Calculated properties

NiPdSb [P4/nmm, no. 129] by DFT (r2SCAN) -> average volume of nickel atoms by Bader partitioning 11.4 Å3, average volume of palladium atoms by Bader partitioning 17.9 Å3, average volume of antimony atoms by Bader partitioning 19.5 Å3
Sr<sub>2</sub>CrAmO<sub>6</sub> [P2<sub>1</sub>/c, no. 14] by hybrid DFT (HSE06) -> theoretical minimum direct energy gap 1.84 eV
IrAu<sub>2</sub>Zn<sub>6</sub> [C2/m, no. 12] by DFT (r2SCAN) -> enthalpy of formation -0.2 eV atom⁻¹
Ir<sub>2</sub>CrAl [I4/mmm, no. 139] by DFT (r2SCAN) -> Ir 5d orbital occupancy per atom 8.1, occupied Ir 5d band center relative to the Fermi level -3.39 eV, Cr 3d orbital occupancy per atom 4.9, occupied Cr 3d band center relative to the Fermi level -2.42 eV, Al 3p orbital occupancy per atom 2.3, occupied Al 3p band center relative to the Fermi level -4.46 eV
ZrCoGe<sub>3</sub> [Pbcm, no. 57] by DFT (r2SCAN) -> Ge 4p orbital occupancy per atom 2.7, occupied Ge 4p band center relative to the Fermi level -3.35 eV
VFeCo [I4mm, no. 107] by DFT (r2SCAN) -> shortest Fe–Co distance 2.48 Å, shortest V–Fe distance 2.50 Å
Ti<sub>4</sub>Ta<sub>2</sub>Al<sub>3</sub>C<sub>3</sub> [C2/c, no. 15] by DFT (r2SCAN) -> elastic modulus c<sub>44</sub> 139 GPa, elastic modulus c<sub>55</sub> 139 GPa, elastic modulus c<sub>66</sub> 135 GPa, elastic modulus c<sub>15</sub> 0.5 GPa, elastic modulus c<sub>25</sub> 0.0 GPa, elastic modulus c<sub>35</sub> -0.1 GPa
Y<sub>3</sub>Fe<sub>7</sub>B<sub>2</sub> [R-3m, no. 166] by DFT (r2SCAN) -> principal EFG component V<sub>zz</sub> at the B site -0.23 ×10²¹ V/m², (V<sub>xx</sub> − V<sub>yy</sub>)/V<sub>zz</sub> at the B site 0.00, modulus of the boron nuclear quadrupole coupling e²Qq/h 0.225 MHz, highest ν<sub>NQR</sub>(B) 0.113 MHz
Y<sub>3</sub>Ni<sub>8</sub>Al [R3m, no. 160] by DFT (r2SCAN) -> interband imaginary permittivity ε″ at 3 eV 13, interband imaginary permittivity ε″ at 5 eV 8.1
CsCuS [Pnma, no. 62] by r2SCAN + SOC -> spin-splitting energy ΔE (VB) 0.00 meV, VB spin-splitting coefficient α 0.00 eV Å, CB spin splitting 0.00 meV, CB spin-splitting coefficient α 0.00 eV Å
LaPdAl<sub>3</sub> [I4mm, no. 107] by DFT (r2SCAN) -> plasma energy ħω_p 4.44 eV, √⟨v_F²⟩ 5.75 ×10⁵ m/s, product of electrical resistivity ρ and carrier mean free path λ 15.0 ×10⁻¹⁶ Ω m², minimum unscreened plasma frequency 4.03 eV, maximum plasma frequency 4.63 eV, resistivity–mean free path product along the best axis 14.1 ×10⁻¹⁶ Ω m²
InTaO<sub>3</sub> [C2/m, no. 12] by DFT (r2SCAN) -> D<sub>calc</sub> 6.72 g/cc